First-principles data

Q: What does r2SCAN+rVV10 give for HfSc2MgTe6 (P-31c)?
A: The energy of a vacancy of Te in a face is 3.18 eV.

Q: What does r2SCAN+U+rVV10 give for CuGe2O5 (P21/m)?
A: The volume is 12 Å³ per atom.

Q: What does r2SCAN meta-GGA give for Ti4N5 (1-10) (P-1)?
A: The surface energy is 1.3 J/m².

Task: estimate the r2SCAN+rVV10 result for Al14As3P11 (12-30) (P3).
Answer: surface energy 1.0 J/m²

Q: What does HSE06 hybrid DFT give for AgCs2Cl3 (Pnma)?
A: The calculated least direct gap is 4.57 eV.

Task: estimate the r2SCAN+rVV10 result for NaCa4GaAs2Te3 (P21/c).
Answer: density 4.25 g/cm³, energy above competing phases 31 meV/atom and cohesive energy 3.85 eV/atom

Task: estimate the HSE06 hybrid DFT result for MgCdAlSi2N5 (I-42d).
Answer: formation energy -1.0 eV per atom

Task: estimate the r2SCAN+rVV10 result for Ga2Cs3SiAsTe5 (P-1).
Answer: net magnetic moment 0.0 μB per atom

Q: What does r2SCAN meta-GGA give for Fe3Co5NiGaSi2 (Pmn21)?
A: The shear modulus is 97 GPa and the Young's modulus is 252 GPa.

Q: What does r2SCAN+rVV10 give for NiMg4Te4 (P-43m)?
A: The density is 5.21 g/cm³ and the cohesive energy is 3.29 eV/atom.

Task: estimate the HSE06 hybrid DFT result for ZnInAl4As5Te (Pmn21).
Answer: calculated band gap 2.0 eV

Task: estimate the r2SCAN+U+rVV10 result for FeBiO3 (R-3).
Answer: formation energy -1.5 eV per atom